First-principles data

crystal; system; functional; remark; stable charge across the gap of amorphous Si3N4 [e]
interstitial-type K defect near the boundary of a SiO2 layer on Si3N4; 2.6 Å into the amorphous SiO2 from interface 2, bonded to 7 O at charge +1; hybrid DFT (HSE06); "one site in one model; shallow levels aren't counted"; 1